DFT results

DFT (PBEsol) predicts that AuNb5 (C2/m, #12) has a lowest optical phonon at the zone centre (negative if imaginary) of 104.9 cm⁻¹. PET-OMAD-S (machine-learned potential) gives Ca2LaNaSe4 (Cmmm) a lowest optical phonon at the zone centre (negative if imaginary) of 57.10 cm⁻¹. DFT (PBEsol) gives BaC2 (C2/m, #12) a lowest optical phonon at the zone centre (negative if imaginary) of 166.8 cm⁻¹, a mean electronic relative permittivity of 3.719 and a long-wavelength refractive index (mean over directions) of 1.929. PET-OMAD-S (machine-learned potential) gives Sn2CdMgSb4 (I-4, #82) a lowest optical phonon at the zone centre (negative if imaginary) of 33.00 cm⁻¹. DFT (PBEsol) predicts that Al4Fe5V (P4/mmm, #123) has a lowest optical phonon at the zone centre (negative if imaginary) of 105.8 cm⁻¹. DFT (PBEsol) gives La2Pt3Pd4 (Fmmm) a lowest optical phonon at the zone centre (negative if imaginary) of 27.34 cm⁻¹. PET-OMat-S (machine-learned potential) gives BaCa2Al2Ga2 (R-3m) a lowest optical phonon at the zone centre (negative if imaginary) of 66.37 cm⁻¹. PET-OMat-S (machine-learned potential) predicts that Pt9CrSc2 (P4/mmm, #123) has a lowest optical phonon at the zone centre (negative if imaginary) of 61.87 cm⁻¹. MACE-MPA-0 (machine-learned potential) gives InTlO2 (Ima2, #46) a lowest optical phonon at the zone centre (negative if imaginary) of 42.00 cm⁻¹. MACE-MPA-0 (machine-learned potential) gives Ru7Si2O12 (C2/c, #15) (remark: doubtful: it relaxed to a cell whose proportions differ from the given one's by over 8%) a lowest optical phonon at the zone centre (negative if imaginary) of -41.02 cm⁻¹. rVV10 gives C4H12Br6O4Ta2 (P-1, #2) (P = 1 GPa) a lowest optical phonon at the zone centre (negative if imaginary) of 31.06 cm⁻¹. hybrid DFT (HSE06) gives Zn4Pt3 (R-3m, #166) a lowest optical phonon at the zone centre (negative if imaginary) of 59.59 cm⁻¹.